Compound	Space group	System	Theory	Remark	Result
GaAl7N8	Cm	Ba on Al's site, an ordered alloy, on the 2a site with 4 N neighbours at a mean 1.90 Å	r²SCAN with HSE06 band edges + a polaron self-interaction correction	the host's gap may be too narrow; this method missed its lab check	transition level above valence band (0/-1) 1.89 eV; transition level below conduction band (0/-1) 3.34 eV
amorphous gallium zinc oxide with an atomic Ga:Zn ratio of 2:1	-	O atom (neighbours Ga at 1.99 Å (which has 5 O), Zn at 1.99 Å (4 O), Ga at 2.02 Å (5 O), Zn at 2.13 Å (4 O)), defect-free, quenched sample 4, 1 eV broadening, energy scale calibrated to ZnO's measured peak	r²SCAN with half a core hole	such values missed their lab check; a learned potential made the glass	onset of the O K-edge absorption (where the cross-section reaches 0.25 Mb) 532.41 eV; centroid of the O K-edge absorption (over 528 to 548 eV) 538.87 eV; peak energy of the O K-edge absorption (1st of 2 peaks) 534.7 eV; peak energy of the O K-edge absorption (2nd of 2 peaks) 543.5 eV
cubic Au	Fm-3m, No. 225	interstitial hydrogen at a coherent (111) twin boundary, relative to its lowest site in the bulk	r²SCAN (VASP)	not checked against measurements	site energy (0.0 Å from the fault's middle, beside 3 Au) -0.008 eV; site energy (1.8 Å from the fault's middle, beside 4 Au) -0.030 eV; site energy (3.0 Å from the fault's middle, beside 4 Au) -0.013 eV; site energy (4.2 Å from the fault's middle, beside 4 Au) -0.001 eV; site energy (7.8 Å from the fault's middle, beside 4 Au) 0.001 eV
reaction Ir(hfac)(CO)2(g) + 3/2 HCHO(g) → Ir(s) + 2 CF3CHO(g) + 1/2 C2H4(g) + 7/2 CO(g)	-	hfac: hexafluoroacetylacetonate	CCSD(T) with measured sublimation enthalpies	-	reaction enthalpy at 298 K 1.54 eV